Calculated properties

Calculations on Cs₂MgBr₄ (space group #139) with r2SCAN+D3(BJ)-ATM yield a static relative permittivity of 6.7.